Computed values

crystal  space group  system  theory  remark  result
bare rutile-phase TiO2(110) slab  -  ligand transfer O* + SOCl2 → O-SOCl* + Cl*, which hands Cl to a top Ti atom (originally bonded to 5 O), simulation cell with a 1.15 nm² cross-section parallel to the surface  transition-state theory on HSE06-D3(BJ)//r2SCAN+rVV10  not checked against measurements; sensitive to the slab's thickness  log10 of the unimolecular rate constant in s⁻¹ at 150 °C, adsorbed state to transition state 8.3; log10 of the unimolecular rate constant in s⁻¹ at 250 °C, adsorbed state to transition state 9.0; log10 of the unimolecular rate constant in s⁻¹ at 350 °C, adsorbed state to transition state 9.5
Pt  Fm-3m  cleavage on the (110) plane, with a stepped cut in a cell of 2.79 × 7.88 Å  RPBE on rescaled r2SCAN geometries  not checked against measurements  Griffith work of fracture after relaxation (both fracture surfaces together, lowest-energy structure identified by r2SCAN) 2.92 J/m²
amorphous In-Ga-Zn oxide (In:Ga:Zn = 1:1:4)  -  Ga atom (neighbours O at 1.87, 1.88, 1.94, 1.96 and 2.09 Å; nearest metal Zn at 2.98 Å), defect-free, quenched sample 1  r2SCAN ΔSCF  not checked against measurements; a learned potential made the glass  Ga 2p BE shift vs. mean Ga BE of the defect-free film -0.06 eV
amorphous InGaZnO4 with a low mass density of 5.53 g cm⁻³  -  Zn atom (bonded to 2 O; to 3 O without the defect; 1.39 Å from the defect) at an O vacancy holding one H (charge -1; as H on metal; the missing O was bonded to 3 In and 1 Ga; nearest metals Zn at 1.4 Å, In at 1.8 Å, In at 2.3 Å, Ga at 3.0 Å and Ga at 3.5 Å)  LAK on r2SCAN geometries  such values missed their lab check; a learned potential made the glass; metals trap two of the electrons, and in HSE06 such forms are almost never as stable as charge +1; includes a lasting rearrangement of the glass  ⁶⁷Zn quadrupolar coupling constant C_Q 31.1 MHz
the gas-phase dissociation SiMeF3⁻ → SiMeF2 + F⁻  -  -  ωB97M-V//ωB97X-D3(BJ)  not checked against measurements; the ion is at best metastable  energy of dissociation at 0 K 2.79 eV
gas-phase dissociative electron attachment e⁻ + Zr(NCO)(OMe)3 → Zr(OMe)3⁻ + NCO  -  -  r2SCAN-D4//ωB97X-D3(BJ)  not checked against measurements  minimum energy thermochemically required for the reaction at 0 K 4.94 eV
amorphous Ga-Zn-O with Ga:Zn = 1:5  -  Ga atom (neighbours O at 1.80, 1.84, 1.87 and 1.90 Å; nearest metal Zn at 2.69 Å; 2.67 Å from the defect) at an O vacancy holding two H (charge +1; as two H on metals; the missing O was bonded to 2 Ga and 1 Zn; nearest metals Ga at 1.7 Å, Zn at 1.8 Å, Ga at 2.9 Å, Zn at 3.5 Å and Zn at 3.5 Å)  HSE06 on r2SCAN geometries  a learned potential made the glass; this method's Ga and In couplings were 30 to 70% too small in two measured radicals; the isotropic part lacks core polarization; this form is never the stable one in HSE06  ⁶⁹Ga isotropic hyperfine coupling constant -34.4 MHz; principal hyperfine parameter Aii(⁶⁹Ga), smallest by absolute value -34.0 MHz; ⁶⁹Ga hyperfine principal value (intermediate in magnitude) -34.3 MHz; largest-magnitude ⁶⁹Ga A-tensor principal component -34.8 MHz
bare TiN(100) surface  -  reaction [C6H6N]* + Ru(PhEt)(Et-chd) → [C6H6N]Ru(PhEt)* + Et-chd (Ru(PhEt)(Et-chd) = (1-ethyl-1,4-cyclohexadiene)(ethylbenzene)ruthenium) at a full inhibitor layer of aniline (bound by aniline → C6H6N* + ½ H2; 4.5 per nm²), cell footprint 1.78 nm²  optB88-vdW//r2SCAN+rVV10  not checked against measurements; from a constrained structure, not a true saddle; its electronic state is in doubt  TS energy relative to separated reactants 5.57 eV; activation energy from the adsorbed state 6.34 eV
β-phase Si3N4 (0001) surface functionalized with NH2 at 6.0 groups/nm² and NH at 6.0 groups/nm²  -  etch step (*N)2(*NH)SiBr + HF(g) → (*N)2SiBrF···*NH2 (HF adding across the Si-N back bond (to *NH)), computational cell spanning 1.50 nm² in the surface plane  HSE06-D3(BJ)//r2SCAN+rVV10  not checked against measurements  adsorption energy E_ads before reaction (negative = exothermic) -0.62 eV
Al0.67Sc0.33N (wurtzite), Ga content 50% of cation sites  -  zero pressure, single Ga24Sc16Al8N48 SQS realization, uniform (no nucleation or domain walls) switching through the layered hexagonal structure  DFT-LDA  not checked against measurements  ferroelectric switching barrier 155.6 meV per formula unit; reaction energy of polarization switching, E_final − E_initial, without dopant rearrangement 0.7 meV per formula unit
the reaction CH3CH(CH2)NC(CH2)NC(CH3)CH3* → CH3CH(CH2)NC(CH2)N* + CH3CCH3* on Ni/Si-terminated NiSi(111)  -  -  rev-vdW-DF2  -  N-C separation at the saddle point for the dissociating bond 2.57 angstrom; magnitude of the imaginary vibrational wavenumber at the saddle point, slab kept rigid 132 cm-1; total net Bader charge of the adsorbed species in the TS geometry -3.09 e; zero-point vibrational energy correction to the forward reaction barrier -0.13 eV
wurtzite gallium(III) nitride  #186  vacancy–B defect pair (VN–BGa), lowest-energy structure taken separately for each charge  DD-r2SCAN  not checked against measurements  algebraically smallest eigenvalue of Pij, the elastic dipole tensor, in the +3 charge state with EF at the valence-band edge (positive if the crystal expands) -9.2 eV; median eigenvalue of Pij for q = +3 and EF = Ev (positive = lattice expansion) 0.9 eV; highest elastic dipole principal value for the defect with charge +3, Fermi level at the top of the valence band (expansion positive) 10.9 eV
elementary step CH3C(C)(CH2)NH2* + * → CH3C(C)NH2* + CH2* on Co(0001)  -  -  r2SCAN+rVV10//rev-vdW-DF2  not checked against measurements  energy change of the surface reaction, each species adsorbed on its own -0.03 eV
amorphous Ta2O5 with 4.7 OH per nm²  -  reaction O-H* + MoO2Cl2 → O-MoO2Cl* + HCl at a full inhibitor layer of trimethoxy(propyl)silane (bound by Si(nPr)(OMe)3 + H* → SiC5H13O2* + CH4O; 1.6 per nm²), 1.27 nm² cell  HSE06-D3(BJ)//r2SCAN+rVV10  not checked against measurements; one patch of a glass that a learned potential made; the slab has a lower form  TS energy relative to separated reactants -0.41 eV; activation energy from the adsorbed state 0.67 eV; ΔE‡ shift of the TS level by the inhibitor (inhibited − uninhibited, best site on each) 0.96 eV; reaction energy from the separated reactants to the adsorbed products -0.86 eV; ΔE, separated reactants → separated products -0.41 eV
NH adlayer on Mo/Si-terminated t-MoSi2(110)  -  1.25 nm² of surface per periodic cell  rev-vdW-DF2  the surface itself rearranges; may be far too high, as forms that rebuild the surface were set aside  Φ at 14.4 adsorbates per nm² 3.49 eV; mean Bader charge per adsorbate at 14.4 per nm² -1.39 e
hydroxylated wurtzite ZnO(0001) with a bridging OH density of 5.6 × 10¹⁴ cm⁻²  -  O atom (bonded to Mo) of intact adsorbed MoO2Cl2, surface concentration Γ = 0.92 nm⁻²  r2SCAN ΔSCF on r2SCAN+rVV10 geometries  not checked against measurements; the slab has an unscreened polarization field; partly dissociated, with a bond stretched by over 18%; a bond of the surface opens  initial-state O 1s chemical shift referenced to Mo-bonded O in the free MoO2Cl2 molecule -2.66 eV